First-principles data

We ran DFT-r2SCAN on Zr2HgGe2Te2 (I4/mmm) and found that its magnetic moment is 0.00 μB/atom.

We ran DFT-PBE on La5Sn4 (No. 64) and found that its magnetic moment is 0.00 μB/atom.